formula; space group; system; lab value; theory; remark; result
Ra2Rb2S2O; #8; -; -; DFT-PBEsol; -; "mean electronic relative permittivity 3.719; long-wavelength refractive index (mean over directions) 1.929"
ZnBa2TeO6; #225; -; -; DFT (r2SCAN); -; "mean electronic relative permittivity 4.284; long-wavelength refractive index (mean over directions) 2.070; birefringence (extraordinary less ordinary index) 0.000"
Cs2KRbAu4Se4; Imm2; -; -; DFT-PBEsol; -; "mean electronic relative permittivity 4.880; long-wavelength refractive index (mean over directions) 2.209"
Sr2SbCl; #166; -; -; DFT-PBEsol; doubtful; "mean electronic relative permittivity 7.035; long-wavelength refractive index (mean over directions) 2.652"
Au2K3CsP2; #6; -; -; r2SCAN+D3(BJ)-ATM; doubtful; "mean electronic relative permittivity 6.110; long-wavelength refractive index (mean over directions) 2.472"
Zn2Sb2O7; C2/c; on the lattice of Zn2V2O7; -; DFT-PBEsol; doubtful; "mean electronic relative permittivity 4.719; long-wavelength refractive index (mean over directions) 2.172"
Ga2AlBAs4; P-42m; -; -; DFT-PBEsol; doubtful; "mean electronic relative permittivity 12.91; long-wavelength refractive index (mean over directions) 3.593"
TiCaN2; #129; with the lattice vectors of CaHfN2; -; DFT-PBEsol; doubtful: two programs disagree under PBEsol; "mean electronic relative permittivity 9.256; long-wavelength refractive index (mean over directions) 3.042"
rhombohedral BaTiO3; R3m; -; BaTiO3 (P4mm): electronic permittivity = 5.76 (approximate, square of visible refractive index 2.4), refractive index = 2.4 (average index), size of the birefringence = 0.07 (single crystal); r2SCAN+D3(BJ)-ATM; -; "mean electronic relative permittivity 5.331; long-wavelength refractive index (mean over directions) 2.309; birefringence (extraordinary less ordinary index) -0.099"
Cd4MgS2Se3; #44; (001) in-plane biaxial strain of -3%; -; DFT-PBEsol; doubtful; "mean electronic relative permittivity 6.634; long-wavelength refractive index (mean over directions) 2.576"
Zn2HgMg2Te5; #119; at a pressure of 1.5 GPa; -; DFT-PBEsol; doubtful; "mean electronic relative permittivity 8.247; long-wavelength refractive index (mean over directions) 2.872"
Na2ZnGeSe4; Pc; -; -; DFT (r2SCAN); -; "mean electronic relative permittivity 5.068; long-wavelength refractive index (mean over directions) 2.251"
beta-Y2Si2O7; #12; -; Y2Si2O7 (phase not stated): refractive index = 1.744 (at 589 nm, greatest principal value); DFT (r2SCAN); -; "mean electronic relative permittivity 3.058; long-wavelength refractive index (mean over directions) 1.749"
Y2S3; #70; -; Y2S3 (P21/m): refractive index = 2.61 (at 589 nm, only one index listed); r2SCAN+D3(BJ); -; "mean electronic relative permittivity 5.359; long-wavelength refractive index (mean over directions) 2.315"
pyrite-type CoPS; -; -; -; HLE16; doubtful; "mean electronic relative permittivity 24.33; long-wavelength refractive index (mean over directions) 4.933"
AgScS2; #113; -; -; DFT-PBEsol; doubtful; "mean electronic relative permittivity 11.00; long-wavelength refractive index (mean over directions) 3.317"